First-principles data

Compound  Symmetry  Case  Functional  Remark  Result
Ca2PbF6  P-3m1  +1% biaxial strain in the (11-20) plane  HSE06@PBE  -  calculated bandgap 6.09 eV
Cd₂SeTe  R3m  at 3 GPa  WC  -  calculated bandgap 0.19 eV
CuPt-ordered AsIn₂Sb  R3m  -1% biaxial strain in the (10-10) plane  GGA-PBEsol  -  strain energy per atom 1.718 meV/atom; average in-plane normal stress (+ tensile, − compressive) -0.884 GPa
HfLa₂N₂O₂  P-6m2  -  GGA-PBE  -  formation energy -2.20 eV atom⁻¹
GeNb₂O₆  R3  -  GGA-PBEsol  doubtful  hole conductivity effective mass (directional harmonic mean) 5.746 m_e
Cu₃Ni  I4/mmm  -1% uniaxial strain along [100]  r²SCAN  doubtful: the average over energy may be far from the value at the Fermi level itself, and can even change the other way  mean density of states in a window of roughly ±0.2 eV centred on EF 0.437 states/eV per atom
HfO₆PbSrTi  I-4  -1% biaxial strain in the (100) plane  GGA-PBE  doubtful  CBM effective mass 0.83 m_e
Cd₂MgO₆Zn₃  Cm  -  DFT-LDA  -  CBM effective mass 0.10 m_e